First-principles data

At the CHGNet 0.3.0+D3(BJ) (machine-learned potential) level, vacancy-ordered double perovskite Rb2SnBr6 (Fm-3m) ((001) plane strained biaxially by -2.25%, remaining dimensions unchanged) shows an energy relative to the unstrained cell of 3.300 meV/atom and a mean in-plane stress, positive in tension of -0.731 GPa.

According to PBE+D3(BJ), wurtzite InN (P63mc) (-4.5% biaxial strain parallel to (10-10)) has an energy relative to the unstrained cell of 42.52 meV/atom and a mean in-plane stress, positive in tension of -9.507 GPa.

According to r2SCAN+D4, β-quartz SiO2 (+2% biaxial strain parallel to (11-20)) has an energy relative to the unstrained cell of 7.057 meV/atom and a mean in-plane stress, positive in tension of 4.404 GPa.

At the GGA-PBEsol level, alumotantite (AlTaO4) (-1% biaxial strain parallel to (001)) shows an energy relative to the unstrained cell of 2.952 meV/atom and a mean in-plane stress, positive in tension of -4.447 GPa.

At the MACE-MPA-0 (machine-learned potential) level, Al1 Bi2 Fe1 O6 (R3) (uniaxial [0001] strain of -1%) (remark: not the ground state) shows an energy relative to the unstrained cell of 0.601 meV/atom and a uniaxial stress, positive in tension of -1.559 GPa.

According to SevenNet-l3i5 (machine-learned potential), ordered Cd0.5Hg0.5O (P4/mmm) (+2.25% strain along the [100] axis, no transverse cell relaxation) has an energy relative to the unstrained cell of 3.407 meV/atom and a uniaxial stress, positive in tension of 3.315 GPa.

At the PET-OMAD-S (machine-learned potential) level, 3C-SiC (F-43m) (-1.5% biaxial strain parallel to (111)) shows an energy relative to the unstrained cell of 8.359 meV/atom and a mean in-plane stress, positive in tension of -8.877 GPa.

According to MACE-MPA-0 (machine-learned potential), Al3 Ga1 N6 Sc2 (Cm) (uniaxial [100] strain of -1%) has an energy relative to the unstrained cell of 0.656 meV/atom and a uniaxial stress, positive in tension of -2.195 GPa.

According to PET-OMat-S (machine-learned potential), Cd1 Ni1 O2 (R-3m) (-1.2% biaxial strain parallel to (0001)) has an energy relative to the unstrained cell of 2.769 meV/atom and a mean in-plane stress, positive in tension of -3.245 GPa.

At the MACE-MPA-0 (machine-learned potential) level, Ag1 Cu2 Sb1 (P3m1) (+1.5% strain along the [11-20] axis, no transverse cell relaxation) shows an energy relative to the unstrained cell of 1.222 meV/atom and a uniaxial stress, positive in tension of 1.449 GPa.

According to PET-OMAD-S (machine-learned potential), cubic LaAlO3 (Pm-3m) (-2% biaxial strain parallel to (111)) has an energy relative to the unstrained cell of 12.39 meV/atom and a mean in-plane stress, positive in tension of -9.528 GPa.

At the BLYP+D3 level, niningerite (MgS) (-1.5% biaxial strain parallel to (001)) shows an energy relative to the unstrained cell of 4.264 meV/atom and a mean in-plane stress, positive in tension of -2.548 GPa.

According to GFN1-xTB (tight binding), Al2 B1 Ga1 P4 (Pm) (+2% biaxial strain parallel to (001)) has an energy relative to the unstrained cell of 5.634 meV/atom and a mean in-plane stress, positive in tension of 2.303 GPa.

According to PET-OMat-S (machine-learned potential), PtIrSi2 (Pmn21) (-2% biaxial strain in the (001) plane) has an energy relative to the unstrained cell of 14.23 meV/atom and a mean in-plane stress, positive in tension of -7.770 GPa.

According to GGA-PBEsol, Mg1 O10 Sn4 Zn1 (Amm2) (+2% biaxial strain parallel to (001)) has an energy relative to the unstrained cell of 7.568 meV/atom and a mean in-plane stress, positive in tension of 4.743 GPa.

According to TPSS, As1 In3 P1 Sb1 (Imm2) (+1.5% biaxial strain parallel to (001)) has an energy relative to the unstrained cell of 2.417 meV/atom and a mean in-plane stress, positive in tension of 0.941 GPa.